r2SCAN meta-GGA run on Al6 Cu2 Ru1 (space group P-3m1), (10-10)-oriented surface, 3.5 Å thick film (remark: doubtful) finished: density of states within about 0.2 eV of the Fermi level = 0.428 states/eV per atom
DFT (PBEsol) run on Al2 Ga1 N4 Y1 (space group P2/m) finished: hole mass (harmonic mean over directions) = 0.410 m_e
DFT (PBEsol) run on Ba2 Br1 Cl1 F2 (space group P4mm), Se atom occupying a Cl lattice site (Se(Cl)), substitution level 1/4 finished: net spin moment of the cell = 1 μB
DFT (PBE) run on GaAl2P3 (space group Imm2) finished: formation energy = -0.56 eV/atom